DFT results

At the B2GP-PLYP-D3(BJ)//ωB97X-D3(BJ) level, the capture of a free electron by vapor-phase Zr(SH)3 with dissociation to Zr(SH)2⁻ + SH (remark: not checked against measurements) shows a thermochemical threshold Eth(0 K) of 2.62 eV.